Calculated properties

Crystal; Symmetry; Case; Theory; Density of electronic states g(E) within roughly 0.2 eV on either side of the Fermi level [states/eV per atom]
Ga2S2Te; #166; 2D slab, 2-layer stack; HSE06+D3(BJ); 0.186
BaRuZnP(100) surface; #129; d_slab = 7.9 Å; r2SCAN meta-GGA; 0.537